{"compound": "La2NbO5", "space_group": "I4/m", "system": "neutral O vacancy (next to 1 Nb), 32-atom cell", "method": "DFT (r2SCAN)", "average outward movement of the atoms coordinating the defect site [angstrom]": 0.202, "maximum atomic displacement in the host lattice [angstrom]": 0.434}
{"compound": "BiPtHf6", "space_group": "No. 200", "system": "neutral Bi-on-Hf antisite defect (Bi_Hf), 32-atom supercell", "method": "DFT (r2SCAN)", "average outward movement of the atoms coordinating the defect site [angstrom]": 0.061, "maximum atomic displacement in the host lattice [angstrom]": 0.163}
{"compound": "Zn5MnHf6", "space_group": "No. 71", "system": "neutral Hf-on-Zn antisite defect (Hf_Zn) (next to 8 Hf), 24-atom supercell", "method": "DFT (PBEsol)", "average outward movement of the atoms coordinating the defect site [angstrom]": 0.053, "maximum atomic displacement in the host lattice [angstrom]": 0.079}
{"compound": "H2PbAlO2F3", "space_group": "P-1", "system": "neutral F vacancy (next to 1 Al), 36-atom cell", "method": "hybrid DFT (HSE06)", "average outward movement of the atoms coordinating the defect site [angstrom]": 0.166, "maximum atomic displacement in the host lattice [angstrom]": 0.271}
{"compound": "Ga2AuRh4Mn", "space_group": "No. 123", "system": "neutral missing Mn atom (v_Mn), 32-atom supercell", "method": "DFT (PBEsol)", "average outward movement of the atoms coordinating the defect site [angstrom]": -0.001, "maximum atomic displacement in the host lattice [angstrom]": 0.063}
{"compound": "NiPtMo6", "space_group": "No. 123", "system": "neutral missing Ni atom (v_Ni), 32-atom supercell", "method": "DFT (r2SCAN)", "average outward movement of the atoms coordinating the defect site [angstrom]": -0.009, "maximum atomic displacement in the host lattice [angstrom]": 0.015}
{"compound": "InWTi2", "space_group": "No. 123", "system": "neutral missing W atom (v_W), 32-atom supercell", "method": "DFT (r2SCAN)", "average outward movement of the atoms coordinating the defect site [angstrom]": -0.074, "maximum atomic displacement in the host lattice [angstrom]": 0.074}
{"compound": "SnGe", "space_group": "No. 4", "system": "neutral missing Sn atom (v_Sn) (site 2 of 3), 24-atom supercell", "method": "DFT (PBEsol)", "average outward movement of the atoms coordinating the defect site [angstrom]": -0.131, "maximum atomic displacement in the host lattice [angstrom]": 0.734}
{"compound": "Ti3Pt2PdZn2Al", "space_group": "Amm2", "system": "neutral Pt-on-Zn antisite, 27-atom cell", "method": "DFT (r2SCAN)", "average outward movement of the atoms coordinating the defect site [angstrom]": -0.003, "maximum atomic displacement in the host lattice [angstrom]": 0.123}
{"compound": "CsLaSTe", "space_group": "R3m", "system": "neutral Te vacancy, 28-atom cell", "method": "DFT (r2SCAN)", "average outward movement of the atoms coordinating the defect site [angstrom]": 0.089, "maximum atomic displacement in the host lattice [angstrom]": 0.098}
{"compound": "SnSrF6", "space_group": "No. 148", "system": "neutral missing Sr atom (v_Sr), 32-atom supercell", "method": "DFT (r2SCAN)", "average outward movement of the atoms coordinating the defect site [angstrom]": -0.024, "maximum atomic displacement in the host lattice [angstrom]": 0.140}
{"compound": "Zn3HgCd2Te6", "space_group": "No. 6", "system": "neutral missing Cd atom (v_Cd) (site 1 of 2), 24-atom supercell", "method": "DFT (r2SCAN)", "average outward movement of the atoms coordinating the defect site [angstrom]": -0.201, "maximum atomic displacement in the host lattice [angstrom]": 0.243}
{"compound": "CdHgZn2Te4", "space_group": "Amm2", "system": "neutral Cd vacancy, 32-atom cell", "method": "DFT (r2SCAN)", "average outward movement of the atoms coordinating the defect site [angstrom]": -0.234, "maximum atomic displacement in the host lattice [angstrom]": 0.255}
{"compound": "Co3Mn4", "space_group": "No. 148", "system": "neutral Co-on-Mn antisite defect (Co_Mn) (next to 8 Mn), 28-atom supercell", "method": "DFT (r2SCAN)", "average outward movement of the atoms coordinating the defect site [angstrom]": -0.076, "maximum atomic displacement in the host lattice [angstrom]": 0.078}
{"compound": "Ga2Sc5Si", "space_group": "No. 69", "system": "neutral Ga-on-Sc antisite defect (Ga_Sc) (14-fold site), 32-atom supercell", "method": "DFT (r2SCAN)", "average outward movement of the atoms coordinating the defect site [angstrom]": -0.022, "maximum atomic displacement in the host lattice [angstrom]": 0.084}
{"compound": "AuPd14Nb", "space_group": "No. 123", "system": "neutral missing Pd atom (v_Pd) (site 1 of 5), 32-atom supercell", "method": "DFT (r2SCAN)", "average outward movement of the atoms coordinating the defect site [angstrom]": -0.034, "maximum atomic displacement in the host lattice [angstrom]": 0.036}
{"compound": "Zn4FeZr", "space_group": "No. 216", "system": "neutral missing Zr atom (v_Zr), 24-atom supercell", "method": "DFT (r2SCAN)", "average outward movement of the atoms coordinating the defect site [angstrom]": -0.027, "maximum atomic displacement in the host lattice [angstrom]": 0.041}
{"compound": "Y2Ir3PtSi4", "space_group": "P-4m2", "system": "neutral Pt-on-Si antisite (site 3 of 3), 30-atom cell", "method": "DFT (r2SCAN)", "average outward movement of the atoms coordinating the defect site [angstrom]": 0.125, "maximum atomic displacement in the host lattice [angstrom]": 0.330}
{"compound": "W3VSe8", "space_group": "No. 25", "system": "neutral missing W atom (Va_W) (site 1 of 3), 24-atom supercell", "method": "r2SCAN+D3(BJ)", "average outward movement of the atoms coordinating the defect site [angstrom]": 0.031, "maximum atomic displacement in the host lattice [angstrom]": 0.141}
{"compound": "GeSi13", "space_group": "No. 5", "system": "neutral missing Si atom (v_Si) (site 5 of 7), 56-atom supercell", "method": "DFT (PBEsol)", "average outward movement of the atoms coordinating the defect site [angstrom]": -0.469, "maximum atomic displacement in the host lattice [angstrom]": 1.152}
{"compound": "Al4GaInSb6", "space_group": "No. 1", "system": "neutral missing Al atom (v_Al) (site 4 of 4), 24-atom supercell", "method": "DFT (r2SCAN)", "average outward movement of the atoms coordinating the defect site [angstrom]": -0.146, "maximum atomic displacement in the host lattice [angstrom]": 0.228}
{"compound": "In2STe2", "space_group": "Fdd2", "system": "neutral In vacancy, 30-atom cell", "method": "hybrid DFT (HSE06)", "average outward movement of the atoms coordinating the defect site [angstrom]": 0.938, "maximum atomic displacement in the host lattice [angstrom]": 2.475}
{"compound": "Zn2Cd6SSe7", "space_group": "No. 156", "system": "neutral missing Se atom (v_Se) (site 4 of 7), 48-atom supercell", "method": "DFT (r2SCAN)", "average outward movement of the atoms coordinating the defect site [angstrom]": -0.543, "maximum atomic displacement in the host lattice [angstrom]": 0.751}
{"compound": "zinc-blende GaSb", "space_group": "F-43m", "system": "neutral Ga-on-Sb antisite, 32-atom cell", "method": "DFT (r2SCAN)", "average outward movement of the atoms coordinating the defect site [angstrom]": -0.203, "maximum atomic displacement in the host lattice [angstrom]": 0.203}